Calculations on diffusion of the interstitial N along the coincidence interface of Si-terminated NiSi2(111) with Ti-terminated TiN(111) (7:12 coincidence cell, rotation angle 10.9°, TiN strained by -2.8% and -2.8%) with RPBE (remark: the same calculation in r2SCAN missed its lab check; an idealized interface) yield a segregation energy from the same defect in bulk NiSi2 (negative if bound) of -2.07 eV.